DFT results

1. wurtzite LiBr: DFT (PBE) (remark: doubtful: it includes the strain energy of another functional's geometry) energy relative to the rock-salt phase -29.42 meV per atom
2. InSc₃YN₅ in Cm: PET-OMAD-S (machine-learned potential) modulus of rigidity (Hill average) 119.4 GPa, Hill-averaged Young's modulus 294.7 GPa